Simulation summary

[r2SCAN-D4//ωB97X-D3(BJ)] gas-phase ligand exchange Ni(CH2CHCH2)Cp + AlI3 → NiCpI + Al(CH2CHCH2)I2 (remark: not checked against measurements; spin-contaminated): ΔHTS (298 K, singlet, step 1 of 2, vs. separated reactants) = -15.0 kJ/mol